wurtzite ZnTe [P63mc], Ag substituting for Zn, 1 in 18
functional: PBEsol
substitutional energy: 1.16 eV

ordered MoS1.25Se0.5Te0.25, atomically thin sheet
functional: LDA
remark: doubtful
valence band maximum below the vacuum level: 5.58 eV

Mg3ZnSi2O8 [P-3m1], In substituting for Si, 1 in 6
functional: PBEsol
substitutional energy: 7.11 eV

Ir4Co5 [I4/mmm, no. 139], (110) surface plane, 11.0 Å film
functional: r2SCAN
average nearest-neighbor distance: 2.536 angstrom
extent of the slab's atomic coordinates along the surface normal: 9.217 angstrom
smallest interatomic separation: 2.469 angstrom